Simulation summary

formula  space group  functional  result
Fe7(HPO4)4(PO4)2  P-1  hybrid DFT (HSE06)  max. abs. magnetic moment per Fe atom (within atomic spheres) 3.54 μ_B
AcCuIO₆  C2  DFT (r2SCAN)  average electron effective mass 6.70 mₑ
AgInBr₄  P4̄2c  r²SCAN+rVV10  bulk modulus K 12 GPa
CaMgIn  P6̄2m  DFT (r2SCAN)  V/N 26.9 Å3/atom
C₁₄H₁₂Cl₂O₂  P1̄  r²SCAN+rVV10  energy above the ground-state hull 218 meV per atom; atomization energy per atom 4.98 eV per atom; mass per unit volume 1.56 g cm⁻³
Mg₈InGa₂  P1̄  DFT (r2SCAN)  absorption cross section per unit volume of a small sphere in water from 400 to 700 nm 5.3 μm²/μm³; absorption cross section per unit volume of a small sphere in water from 700 to 1350 nm 1.6 μm²/μm³
La₂AlSi₃  Imm2  DFT (r2SCAN)  C44 50.0 GPa; C55 64.2 GPa; C66 58.9 GPa
Mg₃VIr₄  P4/mmm  DFT (r2SCAN)  electric field gradient (EFG) Vzz at vanadium nuclei -1.19 ×10²¹ V/m²; (Vxx − Vyy)/Vzz at the V site 0.00; V quadrupolar coupling magnitude 1.49 MHz; highest pure quadrupole resonance frequency of vanadium 0.319 MHz